## VW intermetallic, thin (001)-oriented layer, thickness ≈ 9 Å, indexed as {110} in the underlying cubic cell, Ti substituted for the outermost V
GGA-PBEsol results
density of states within about 0.2 eV of the Fermi level: 1.055 states/eV per atom